| Crystal | Symmetry | Case | Method | Remark | Result |
|---|---|---|---|---|---|
| Ag5Sn | Cmmm | (100) surface, 6.3 Å film | PET-OMat-S (machine-learned potential) | - | surface energy 0.7 J/m² |
| Hf3MnN | Cmcm | - | r2SCAN+rVV10 | - | density of states within about 0.4 eV of the Fermi level 0.792 states/eV per atom |
| ZrGeO4 | I4_1/amd | - | DFT-LDA | - | hole mass (harmonic mean over directions) 2.232 m_e; highest zone-centre vibration of the computed cell 901.0 cm⁻¹ |
| Ba2Rh | P-3m1 | neutral carbon interstitial (C_i), 36 atoms per supercell | DFT (PBEsol) | - | density of states within about 0.4 eV of the Fermi level 0.608 states/eV per atom |
| ZrPtSSe3 | Cm | 2D sheet, 2-layer-thick film | r2SCAN+D3(BJ) | doubtful | electron affinity 4.9 eV |
| Y2Zr2O7 | C2/m | (010) surface, 14.1 Å thick | HSE12 | - | ionization potential 7.0 eV |
| ZrSn3S7Se | Pm | 2D sheet, 1 monolayer | HSE06+D3 | - | calculated smallest direct gap 1.709 eV; hole mass (harmonic mean over directions) 0.321 m_e |
| RuIr4Co3 | P4/mmm | - | DFT (PBEsol) | - | bulk modulus 318 GPa |
| Fe2PVO7 | - | (010)-oriented slab, t_film ≈ 8 Å, surface ∥ parent {11-20}_hex | DFT (PBEsol) | - | net moment 0.7 μB per atom |
| Sr2MgRh4As3 | C222 | gold-for-rhodium substitution (AuRh) (site 2 of 3), site fraction 1/12 | HSE06 hybrid DFT | - | density of states within about 0.4 eV of the Fermi level 0.417 states/eV per atom |
| LaLuO3 | P3m1 | (11-20) surface, 7.5 Å thick | AM05 | doubtful: it includes the strain energy of another functional's geometry | surface energy 1.1 J/m² |
| Zn2SiO4 | I-42m | (100) surface, 7.1 Å thick | r2SCAN meta-GGA | - | mean distance to the nearest neighbour 1.700 Å; distance between the film's outermost nuclei 6.698 Å; shortest distance between two atoms 1.596 Å |
| BaY2Ag3 | P4/mmm | (110) surface, 7.9 Å thick | DFT (PBEsol) | - | calculated band gap 0.0 eV |
| Pt2CuIn | I4/mmm | (100) surface, 4.0 Å thick | r2SCAN meta-GGA | - | mean distance to the nearest neighbour 2.662 Å; distance between the film's outermost nuclei 2.533 Å; shortest distance between two atoms 2.615 Å |
| CoNi3Cu2 | P4mm | (110) surface, 5.2 Å film | r2SCAN meta-GGA | - | largest spin moment on one atom 2.091 μB |
| Sr2AgSn5 | I4mm | neutral H interstitial, 32-atom cell | HSE06 hybrid DFT | - | density of states within about 0.4 eV of the Fermi level 0.335 states/eV per atom |